First-principles data

Crystal	Symmetry	System	Method	Calculated E_gap [eV]	experimental value
MoSiC2	P63mc	(11-20) surface, 4.7 Å film	rev-vdW-DF2	0.00	-
hexagonal niobium diboride (11-20) surface	-	film thickness 10.8 Å	WC	0.00	bulk NbB2 (AlB2 type, P6/mmm): band gap = 0 eV (a metal, no gap)
ordered SnS1.5Se0.5	Cm	-	MS2	1.31	-
Mo3S4SeTe	Cm	atomically thin sheet, number of layers: 3	HSEsol	0.89	-
NbInSi2 (11-20) surface	R3m	film thickness 6.9 Å	DFT-PBEsol	0.00	-
ordered Zr0.5Hf0.5O2 (100) surface	I-4m2	film thickness 6.0 Å	HSE06@PBE	5.57	-
NiCoBaAs2	I-4m2	-	DFT (LDA)	0.00	-
Sn2LiAs2	-	(11-20)-cut slab, ~8 Å thick, outermost Sn replaced by Ga	DFT-r2SCAN	0.00	-
ordered Sn0.5Ge0.5O2 (100) surface	I-4m2	film thickness 7.8 Å	HSE06@PBE	3.27	-
ordered AcOBr0.25Cl0.75	I4mm	-	DFT-PBEsol	4.16	-
Mo2WNa3O6	C2/m	-	DFT-PBE	0.00	-
Zn2SeS	Pmn21	-	HSE06@PBE	2.70	-
Ga2InAu2 (0001) surface	P6_3/mmc	film thickness 13.2 Å	DFT-r2SCAN	0.00	-
β-lithium antimonide (110) surface	-	film thickness 4.6 Å	HSE06@PBE	1.03	bulk Li3Sb (β, Fm-3m): band gap = 1.25 eV
ordered Hg0.6Zn0.4Se0.2Te0.8	Cm	-	DFT (LDA)	0.00	-
monoclinic YLiO2 (010) surface	-	film thickness 9.1 Å	HSE06@PBE	4.42	-